{"compound": "F2 on α-quartz SiO2(0001) with 9.7 geminal silanols per nm²", "system": "coverage 0.70 per nm², reacted: split into OHF (with OH from the surface, unbound) and F (on Si), 1 F-F bond opened", "method": "ωB97M-V//r²SCAN+rVV10", "remark": "the same calculation in r2SCAN+rVV10 missed its lab check; other products may be lower", "reactive adsorption energy from the gas (negative if exothermic) [eV]": -1.82}
{"compound": "ZnMe2 adsorbed on bare Si(100), with buckled dimers (p(2×2))", "system": "coverage 0.85 per nm², reacted: split into ZnCH3 (on Si) and CH3 (on Si), 1 Zn-C bond opened", "method": "HSE06-D3//r²SCAN+rVV10", "remark": "the same calculation in r2SCAN+rVV10 missed its lab check", "reactive adsorption energy from the gas (negative if exothermic) [eV]": -2.92}